First-principles data

Task: estimate the MS-PBEl result for ordered BiSbAs₁.₅P₀.₅ (Cm) (remark: doubtful: it includes the strain energy of another functional's geometry).
Answer: mixing energy relative to BiSbAs₂ and BiSbP₂ in the Pm structure 3.887 meV atom⁻¹

Q: What does MS-PBEl give for AsBiPSb (P1) (remark: doubtful: it includes the strain energy of another functional's geometry)?
A: The mixing energy relative to BiSbAs₂ and BiSbP₂ in the Pm structure is 2.783 meV atom⁻¹.

Q: What does vdW-DF2 give for ordered BiSbAs₀.₅P₁.₅ (Cm) (remark: doubtful: it includes the strain energy of another functional's geometry)?
A: The mixing energy relative to BiSbAs₂ and BiSbP₂ in the Pm structure is -0.859 meV atom⁻¹.